Calculated properties

WC predicts that LiRbCl₂(100) surface (P4/nmm, #129) (9.4 Å thick layer) (remark: doubtful: it includes the strain energy of another functional's geometry) has a surface energy of 0.3 J/m².
DFT (LDA) gives the (001) surface of scheelite-type CaMoO4 (I41/a) (5.7 Å film) a surface energy of 0.7 J/m².
AM05 gives BiMg₅(101̄0) surface (P6̄2m, #189) (14.4 Å thick layer) (remark: doubtful: it includes the strain energy of another functional's geometry) a surface energy of 0.8 J/m².
HSEsol gives GaNi₂La₂(010) surface (C2/c, #15) (11.0 Å thick layer) (remark: doubtful: it includes the strain energy of another functional's geometry) a surface energy of 1.2 J/m².
HISS gives the (100) surface of Mg3Hg2Se5 (I-4m2) (4.3 Å film) (remark: doubtful: it includes the strain energy of another functional's geometry) a surface energy of 0.3 J/m².
PET-OMat-S (machine-learned potential) gives ZnCd₃Se₃Te(010) surface (Cm, #8) (10.7 Å thick layer) a surface energy of 0.2 J/m².
DFT-r2SCAN predicts that Rb₂HOBr(010) surface (P2₁/m, #11) (6.6 Å thick layer) has a surface energy of 0.3 J/m².
HISS predicts that Be₂MgN₂(101̄1) surface (P3̄m1, #164) (9.1 Å thick layer) (remark: doubtful: it includes the strain energy of another functional's geometry) has a surface energy of 1.2 J/m².
DFT-PBEsol predicts that MoTaN(110) surface (P4/nmm, #129) (6.5 Å thick layer) has a surface energy of 2.7 J/m².
DFT-HSE06 gives the (010) surface of FeGeOS (P212121) (7.2 Å film) (remark: doubtful: it includes the strain energy of another functional's geometry) a surface energy of 0.1 J/m².
DFT-r2SCAN predicts that Al₂Ni₂PtRu(110) surface (P4mm, #99) (7.9 Å thick layer) has a surface energy of 1.9 J/m².
DFT-PBEsol predicts that CsF₂(001) surface (I4/mmm, #139) (17.8 Å thick layer) has a surface energy of 0.1 J/m².
DFT-HSE06 predicts that the (110) surface of TaNb2Al (P4/mmm) (7.2 Å film) (remark: doubtful: it includes the strain energy of another functional's geometry) has a surface energy of 2.4 J/m².
DFT-PBEsol predicts that HgP₂(001) surface (P4₃2₁2, #96) (14.7 Å thick layer) has a surface energy of 0.4 J/m².
DFT-HSE06 gives CdMgS₂(112̄0) surface (R3m, #160) (6.1 Å thick layer) a surface energy of 0.5 J/m².
DFT-PBEsol gives CrAuTe₂(112̄0) surface (R3̄m, #166) (7.9 Å thick layer) a surface energy of 0.4 J/m².
r2SCAN+rVV10+SOC predicts that AuPt₂Ba₆(101̄0) surface (P3̄1m, #162) (20.5 Å thick layer) (remark: doubtful: it includes the strain energy of another functional's geometry) has a surface energy of 0.6 J/m².
DFT-HSE06 gives Bi₂SnHg(112̄0) surface (R3̄m, #166) (4.4 Å thick layer) (remark: doubtful: it includes the strain energy of another functional's geometry) a surface energy of 0.2 J/m².
optB88-vdW gives the (11-20) surface of Hf2CN4 (P-3m1) (7.0 Å film) a surface energy of 1.6 J/m².
DFT-PBEsol gives SnAg₄Se₅(001) surface (I4/m, #87) (10.9 Å thick layer) a surface energy of 0.3 J/m².
DFT-r2SCAN predicts that the (11-20) surface of ScAu2Zn2Ga (P-3m1) (4.5 Å film) has a surface energy of 1.0 J/m².
DFT-PBEsol predicts that the (100) surface of YRh2Ga2 (P4/nmm) (4.2 Å film) has a surface energy of 1.5 J/m².
DFT-HSE06 gives the (110) surface of YRhPdZn (F-43m) (6.8 Å film) (remark: doubtful: it includes the strain energy of another functional's geometry) a surface energy of 1.2 J/m².
DFT-PBEsol gives the (010) surface of Cs2TiF4Cl2 (C2/m) (6.9 Å film) a surface energy of 0.1 J/m².
DFT-PBEsol predicts that Ba₃NF₃(010) surface (P2₁/m, #11) (6.0 Å thick layer) has a surface energy of 0.5 J/m².
DFT-r2SCAN predicts that the (110) surface of CaPtAs (Pmc21) (11.7 Å film) has a surface energy of 1.2 J/m².
MS1 predicts that CsBr₂(110) surface (I4/mmm, #139) (13.8 Å thick layer) (remark: doubtful: it includes the strain energy of another functional's geometry) has a surface energy of 0.1 J/m².
HSE12 predicts that the (100) surface of CuTiGe (I4/mmm) (10.8 Å film) (remark: doubtful: it includes the strain energy of another functional's geometry) has a surface energy of 2.3 J/m².
DFT-r2SCAN predicts that HgCd₄S₂Se₃(112̄0) surface (R3m, #160) (8.5 Å thick layer) has a surface energy of 0.3 J/m².
DFT-PBEsol predicts that the (001) surface of Ca3VN3 (Cmcm) (7.5 Å film) has a surface energy of 0.9 J/m².
PET-OMat-S (machine-learned potential) predicts that IrZr₂P(001) surface (P2₁/m, #11) (7.1 Å thick layer) has a surface energy of 1.5 J/m².
DFT-PBEsol gives CdGeN₂(110) surface (I4̄2d, #122) (5.2 Å thick layer) a surface energy of 1.6 J/m².